amorphous indium-zinc oxide (1:3 In:Zn), Zn atom (bonded to 4 O; 3.56 Å from the defect) at interstitial H (charge -1; as H on metal; nearest metals Zn at 1.6 Å, Zn at 1.8 Å, Zn at 1.8 Å, Zn at 2.5 Å and Zn at 3.3 Å) by r²SCAN (remark: such values missed their lab check; a learned potential made the glass; usually not the lowest form at this charge) => quadrupole coupling C_Q of ⁶⁷Zn -14.1 MHz, field-gradient asymmetry η 0.84
amorphous InGaZnO4 (cooled at 3 K/ps), Zn atom (bonded to 4 O at 1.88 to 2.10 Å), defect-free, quenched sample 4 by r2SCAN with semicore states (remark: such values missed their lab check; a learned potential made the glass) => quadrupole coupling C_Q of ⁶⁷Zn 34.6 MHz
amorphous indium-zinc oxide (1:1 In:Zn), Zn atom (bonded to 4 O; 3.93 Å from the defect) at an O vacancy holding two H (charge +2; as one H on metal and a hydroxyl; the missing O was bonded to 4 In; nearest metals In at 1.9 Å, In at 2.2 Å, In at 2.3 Å, In at 2.3 Å and Zn at 3.5 Å) by LAK on r2SCAN geometries (remark: such values missed their lab check; a learned potential made the glass) => quadrupole coupling C_Q of ⁶⁷Zn 21.9 MHz
amorphous 1:1:4 indium-gallium-zinc oxide, Zn atom (bonded to 4 O; to 5 O without the defect; 3.18 Å from the defect) at an O vacancy holding two H (charge 0; as two H on metals; the missing O was bonded to 2 Ga and 1 Zn; nearest metals Zn at 1.9 Å, Ga at 1.9 Å, Ga at 2.1 Å, Ga at 3.0 Å and Ga at 3.1 Å) by LAK on r2SCAN geometries (remark: such values missed their lab check; a learned potential made the glass; includes a lasting rearrangement of the glass) => quadrupole coupling C_Q of ⁶⁷Zn -11.6 MHz
amorphous 5:1:6 indium-gallium-zinc oxide, Zn atom (bonded to 4 O at 1.95 to 2.04 Å) (the lower in coupling of 2 such), defect-free quenched configuration #4 by r2SCAN with semicore states (remark: such values missed their lab check; a learned potential made the glass) => quadrupole coupling C_Q of ⁶⁷Zn 11.4 MHz
amorphous 2:1:2 indium-gallium-zinc oxide, Zn atom (bonded to 4 O; 2.97 Å from the defect) at interstitial H (charge -1; as a hydroxyl; nearest metals In at 2.6 Å, In at 2.6 Å, Zn at 2.7 Å, Zn at 2.8 Å and Zn at 3.0 Å) by r²SCAN (remark: such values missed their lab check; a learned potential made the glass; it may ionize in a larger cell; metals trap two of the electrons, and in HSE06 such forms are almost never as stable as charge +1; includes a lasting rearrangement of the glass) => quadrupole coupling C_Q of ⁶⁷Zn -21.5 MHz, field-gradient asymmetry η 0.52
amorphous 2:1:1 indium-gallium-zinc oxide, Zn atom (bonded to 4 O; 3.28 Å from the defect) at an O vacancy holding one H (charge +1; as H on metal; the missing O was bonded to 2 In and 2 Zn; nearest metals Zn at 2.0 Å, In at 2.2 Å, In at 2.2 Å, Zn at 2.5 Å and Zn at 3.5 Å) by LAK on r2SCAN geometries (remark: such values missed their lab check; a learned potential made the glass) => quadrupole coupling C_Q of ⁶⁷Zn 14.3 MHz
amorphous 1:2:1 indium-gallium-zinc oxide, Zn atom (bonded to 4 O; 2.35 Å from the defect) at interstitial H (charge +1; as a hydroxyl; nearest metals Zn at 2.4 Å, Ga at 2.4 Å, In at 2.4 Å, Ga at 2.8 Å and In at 2.8 Å) by r²SCAN (remark: such values missed their lab check; a learned potential made the glass) => quadrupole coupling C_Q of ⁶⁷Zn -24.4 MHz, field-gradient asymmetry η 0.52